DFT results

Within GGA-PBEsol, I substituting for Se (site 1 of 2) in Cd3Hg3Se2Te4 (P1) (1 in 4) is found to have a substitutional energy of 0.36 eV.
Within HSE06@PBE, the (0 0 1) surface of NbYO4 (No. 13) (5.3 Å film) is found to have an E_vac − E_CBM of 2.52 eV.
Y2TaNbO8 (P2) was studied in GGA-PBE, where its lattice constant a equals 5.143 angstrom, its cell length b equals 5.508 angstrom and its lattice constant c equals 5.336 angstrom.
Within GGA-PBE, a thin (100)-oriented layer of ordered Hf0.5Zr0.5Si (about 11 Å thick (on the ordered crystal's own axes), with Ti for the outermost Zr) is found to have a density of states within about 0.2 eV of the Fermi energy of 0.577 states/eV per atom.
The (10-10) surface of ZrN (P63/mmc) (5.5 Å film) was studied in WC, where its density of states within about 0.2 eV of the Fermi energy equals 0.231 states/eV per atom.
Within GGA-PBE, the (1 1 0) surface of ordered PbSe0.5Te0.5 (No. 26) (6.3 Å film) is found to have an E_vac − E_CBM of 3.46 eV.
Measurements on Hf0.5Ti0.5O2 (orthorhombic, Pbcn) find an optical gap of 3.42 eV (film, annealed, indirect allowed transition, XPS Hf:Ti 0.38:0.62, optical absorption). ordered Hf0.5Ti0.5O2 (No. 88) was studied in GW (G0W0 from PBE), where its calculated band gap equals 5.06 eV.
Within LDA, an atomically thin sheet of BiSbSTe2 is found to have a calculated band gap of 0.83 eV.
Within SevenNet-0 (machine-learned potential), a neutral tellurium-on-tungsten antisite (next to 6 Te) in Mo2W2S3Te5 (No. 6) (24-atom cell, from the pure elements) (remark: doubtful: it includes the strain energy of another functional's geometry) is found to have a formation energy E_f of 1.55 eV.
Experiment gives BN (cubic, F-43m) an electron affinity of -0.3 eV. Within revPBE, an atomically thin sheet of BN (No. 187) (2 layers) (remark: doubtful) is found to have an E_vac − E_CBM of 1.22 eV.
Within PET-MAD-S 1.6 (machine-learned potential), the (0 1 0) surface of ordered In0.75Ga0.25Sb (No. 8) (9.2 Å film) is found to have a surface energy of 0.47 J m-2.
Experimentally, bulk MgCl2 (R-3m) has a band gap of 9.2 eV. Within PBE0, an atomically thin sheet of β-MgCl2 (No. 164) (1 layer) is found to have a calculated band gap of 8.11 eV.
The (100) surface of Ga2Al3P3As2 (Imm2) (7.9 Å film) was studied in GGA-PBE, where its E_vac − E_CBM equals 4.12 eV.
Ga4InP2Sb3 (No. 44) was studied in r²SCAN (remark: doubtful: the gap is so narrow that the bands may be inverted), where its conduction-band effective mass equals 0.04 m_0.
Within r²SCAN, Al6NiRh3Ir2 (No. 47) is found to have a density of states within about 0.4 eV of the Fermi energy of 0.351 states/eV per atom.
The (11-20) surface of Li2BiNbO6 (R-3) (5.3 Å film) was studied in SevenNet-l3i5 (machine-learned potential), where its surface energy equals 0.73 J m-2.